PBEsol on HSE06 geometries run on rutile TiO2 in P42/mnm, Co dopant on a Ti site, charge +2, spin 3/2, about Cs symmetry, nucleus: O with 1 Co at 1.81 Å and 2 Ti at 2.22 to 2.24 Å, 2.57 Å from the atom with the most spin (remark: a lower, rearranged state exists) finished: isotropic ¹⁷O hyperfine coupling a = -7.12 MHz, axial ¹⁷O hyperfine coupling b (A∥ = a + 2b) = -23.5 MHz, quadrupole coupling eQVzz/h of ¹⁷O = -2.74 MHz, net spin on the atom (in its Voronoi cell) = 0.502 electrons
r²SCAN+rVV10 run on hydroxylated (101) face of α-cristobalite SiO2 with 4.9 OH nm⁻² present as single silanols, band of the antisymmetric deformation of CH3 bonded to O (2 modes per cell) at the reacting site after the step O-HfCl3* + MeOH → O-HfCl2(OMe)* + HCl (earlier: HfCl4 binds at O-H and loses Cl as HCl), A_cell = 1.6 nm² (remark: not checked against measurements; the product may have lower forms) finished: infrared intensity (per cell, field normal to the surface) = 5.5 km/mol
LC-ωPBE-D3(BJ)/SMD//B3LYP-D4 run on the aqueous cleavage of the Ge-N bond of GeF3-NH2 (a cluster model of the oxidised surface of a nitride of Ge) by HF2⁻, 3 further explicit waters, etchant at 1 mol/L, associative path (remark: this method missed its lab check; no saddle was found, so a constrained structure stands in for it) finished: Gibbs energy of the first transition state relative to the separated reactants (Ge-O forms, 25 °C) = 35.0 kJ/mol
binary-encounter-Bethe (BEB) theory on Hartree-Fock orbitals with an ωB97M-V threshold run on gaseous SnH2(NH2)2, name: diamidodihydridotin (remark: this method missed its lab check) finished: peak total electron-impact ionization cross section = 9.68 Å²
r²SCAN+rVV10 run on β-Si3N4(0001) with surface densities of 6.0 nm⁻² for NH2 and 6.0 nm⁻² for NH, band of the rock of NH2 bonded to Si (mixed with the Si-N stretch of NH2 bonded to Si; one mode per cell) at the reacting site after the step N-MoCl4* + NH3 → N-MoCl3(NH2)* + HCl (earlier: MoCl5 binds at N-H and loses Cl as HCl; one surface proton had also moved), A_cell = 1.5 nm² (remark: not checked against measurements; the product may have lower forms) finished: infrared intensity (per cell, field normal to the surface) = 12 km/mol
r²SCAN+rVV10 run on bare Ag(111) following fluorine adsorption, 13.9 × 10¹⁴ cm⁻² F added, A = 0.86 nm² per surface cell (remark: a rebuilt layer, which a real surface needn't reach) finished: mean Bader charge before the modification (lifted surface Ag bonded to 3 F of the added atoms) = -0.01 e, mean Bader charge after the modification (lifted surface Ag bonded to 3 F of the added atoms) = 0.56 e, mean length of the intact back bonds to Ag before the modification (lifted surface Ag bonded to 3 F of the added atoms) = 2.881 Å, mean length of the intact back bonds to Ag after the modification (lifted surface Ag bonded to 3 F of the added atoms) = 2.963 Å
r²SCAN run on an O vacancy with added F near the interface of SiO2 on Si(001) (model 3), 5.6 Å into the amorphous SiO2 from interface 1 (remark: one site in one model; one charge is only metastable; the same calculation in HSE06 missed its lab check) finished: transition level above valence band of Si (0/-1) = 1.20 eV
transition-state theory with Eckart tunneling on r²SCAN-D4//ωB97X-D3(BJ) run on the gas-phase ligand exchange SnH3(CH3) + BH3 → SnH4 + BH2CH3 (remark: not checked against measurements) finished: log10 of the rate constant in cm³ molecule⁻¹ s⁻¹ (100 °C, high-pressure limit) = -17.2, log10 of the rate constant in cm³ molecule⁻¹ s⁻¹ (200 °C, high-pressure limit) = -16.3, log10 of the rate constant in cm³ molecule⁻¹ s⁻¹ (300 °C, high-pressure limit) = -15.7, log10 of the rate constant in cm³ molecule⁻¹ s⁻¹ (400 °C, high-pressure limit) = -15.3
r²SCAN+rVV10 on rev-vdW-DF2 geometries run on clean Pt(111), ordered monolayer of the carboxylic acid C11H5F17O2 (R-COOH → RCOO* + ½ H2, R = 1H,1H,2H,2H-perfluorodecyl), 2.5 molecules/nm², 1 per cell (remark: not checked against measurements) finished: reaction energy per molecule (from the uncoated surface and the gas, negative if favourable) = -1.13 eV, work function of the uncoated surface = 5.84 eV
DD-PBE0 on r²SCAN geometries run on Sn_i in amorphous TiO2, midgap Fermi level (remark: not checked against measurements; a learned potential made the glass) finished: most stable charge state = 4 e
rev-vdW-DF2 run on reaction Cu(hfac)2* + H* → Cu(hfac)* + Hhfac* on Al/Cu-terminated θ-CuAl2(101), Hhfac: hexafluoroacetylacetone (enol), hfac: hexafluoroacetylacetonate (remark: this method puts whole depositions too far uphill; a bond is so stretched that an adsorbate may be little more than its pieces) finished: reaction energy (each species adsorbed separately) = -0.94 eV
r²SCAN+rVV10 run on 2-atom Fe cluster adsorbed on Si(111) whose top Si atoms each carry one CH3, most stable 3D or vertical isomer (remark: an atom lies within the surface; the lowest form lies wholly beneath the top layer) finished: shortest Fe-Fe distance within the cluster = 2.37 Å, shortest distance to a surface H atom = 2.21 Å, net Hirshfeld spin moment on the cluster = 3.9 μB, adhesion energy against the free cluster frozen in this shape (positive if bound) = 3.54 eV
PBEsol on rescaled r²SCAN geometries run on MoP in P-6m2, free-standing 3.02 nm thick (0001) film, 19 atomic layers, both faces Mo-terminated, with 5.5 O atoms/nm² adsorbed in an ordered layer on the top face, 300 K, current along [11-20] (remark: not checked against measurements) finished: ballistic conductance per width = 21.9 G₀/nm, ballistic conductance per cross-sectional area = 0.566 ×10¹⁵ S/m², ratio to the bulk's ballistic conductance per area = 0.902, ratio to the bulk's conductivity (at the same constant relaxation time) = 0.623, ratio to the clean film's ballistic conductance (along the same crystal direction) = 0.912
RPBE on rescaled r²SCAN geometries run on added carbon atom in amorphous Ta50C25N25, averaged over supercells, no ZPE correction (remark: not checked against measurements; a most stable site has a host atom moved to another place, and a lower one may have been missed; a learned potential made the glass) finished: solution energy at the most stable site (per atom, from diamond) = -0.28 eV
harmonic transition-state theory on RPBE//rev-vdW-DF2 run on CH3CH(CH3)OH* dissociation to CH3CH(CH2)OH* and H* on the PhEt-covered Ru(0001) surface (1.3 PhEt/nm²), 1.59 nm² cell, PhEt: ethylbenzene (remark: any barrier to entering the layer is left out; may be too fast, as any rise to the separated fragments isn't counted) finished: log10 of the reaction probability per collision from the gas (300 °C, if the layer doesn't block it) = -13.4
r²SCAN run on indium gallium oxide (amorphous, 1 In per 2 Ga), O atom (bonded to 2 In and 1 Ga; 3.44 Å from the defect) at an O vacancy holding one H (charge -1; as H on metal; the missing O was bonded to 3 Ga; nearest metals Ga at 2.0 Å, Ga at 2.0 Å, Ga at 2.6 Å, In at 3.2 Å and Ga at 3.3 Å) (remark: not checked against measurements; a learned potential made the glass; metals trap two of the electrons, and in HSE06 such forms are almost never as stable as charge +1; without the cell's charged background, about 0.2 eV higher per unit of positive charge; with the core hole its sign may differ) finished: initial-state O 1s binding-energy shift (relative to its element's mean in the defect-free film) = -0.74 eV, initial-state O 1s binding-energy shift (relative to the same atom without the defect) = -0.20 eV